formula	case	method	remark	local s spin magnetization inside the PAW sphere [electrons]
a-InGaZnO4 (low density, 5.24 g/cc)	H atom (nearest O at 0.967 and 2.61 Å; its O has Zn at 1.95 Å (which has 3 O), Zn at 2.07 Å (4 O), In at 2.58 Å (5 O)) at an O vacancy holding two H (charge +1; as one H on metal and a hydroxyl; the missing O was bonded to 1 In, 1 Ga and 1 Zn; nearest metals Ga at 1.7 Å, Zn at 2.0 Å, Zn at 2.9 Å, In at 3.0 Å and In at 3.6 Å)	HSE06 on r2SCAN geometries	a learned potential made the glass	0.000